tetragonal Au1 La2 Pt2 in P4/mbm, (101) slab, slab thickness = 12.1 Å | vdW-DF2 | theoretical bandgap 0.00 eV